Calculated properties

Formula  System  Method  Remark  log10 of the uptake rate ratio of Ru(0001) to SiO2 at 250 °C  log10 of the uptake rate ratio of Ru(0001) to SiO2 at 400 °C  log10 of the uptake rate ratio of Ru(0001) to SiO2 at 550 °C
pair of bare Ru(0001) and, as its reference, amorphous SiO2 with 4.1 OH/nm²  initial uptake of MoCl5 after the inhibitor acetylacetone (enol) (100 Pa; a layer with a one-molecule gap in each cell wherever it stays), precursor at 10 Pa  transition-state theory on rev-vdW-DF2//r2SCAN+rVV10 (no better than guessing on published processes)  this method missed its lab check on sticking probabilities; first steps on ideal surfaces, not a film's selectivity; one patch of a glass that a learned potential made; the slab has a lower form; this approach missed its lab check on selectivity; uptake on Ru(0001) may be too high; uptake on SiO2 may be too low  2.0  2.5  2.8